DFT results

Compound & Space group & Theory & Result \\
\hline
HfSn$_2$S$_5$Se & P3m1 & DFT-LDA & hole mass (harmonic mean over directions) 2.693 m_e \\
BeCd$_4$SSe$_4$ & Imm2 & GGA-PBEsol & hole mass (harmonic mean over directions) 0.210 m_e; shear modulus (Hill average) 18.76 GPa; Young's modulus (Hill average) 50.80 GPa; Poisson's ratio (Hill average) 0.354; longitudinal speed of sound in a polycrystal 3.925 km/s \\